Simulation summary

RPBE ΔSCF on r2SCAN+rVV10 geometries gives a surface Ru atom (bonded to 6 Al and 4 Ru, and to 2 C of the adsorbate; 0.2 Å above the adsorbate-free surface's top heavy atom; one of 2 alike) beside intact adsorbed RuCp2 on RuAl(110) (clean surface) (θ = 1.00 nm⁻²) (remark: its lab check passed, but had no case like this; partly dissociated, with a bond stretched by over 18%; at best metastable, as a reacted form is lower) a Ru 3d5/2 core-level shift with respect to the substrate line of 0.28 eV.